Calculated properties

DFT (r2SCAN) predicts that zinc cadmium telluride (ZnCd3Te4) (space group P-43m) has a volume of 33 Å³/atom. PBE0 predicts that Ag2GeTe2S (space group Cmc2_1) has a volume of 28 Å³/atom. GFN1-xTB (tight binding) gives TiSi3C4 (space group P3m1) (at 2.5 GPa) a volume of 11 Å³/atom. DFT (r2SCAN) gives the Nb-Al compound NbAl (space group P2_1/m) a volume of 17 Å³/atom.